First-principles data

triclinic Rh2WO7 (P-1) | r²SCAN+rVV10 | volume per atom 10.7 Å^3/atom
FeHfZrS5 (P21/c) | HSE06+D3 | volume per atom 20.8 Å^3/atom
rhombohedral GdHBr (R-3m) | r²SCAN+rVV10 | volume per atom 20.9 Å^3/atom
tetragonal Cr3Pt4Ga (P4/mmm) | r2SCAN | volume per atom 14.5 Å^3/atom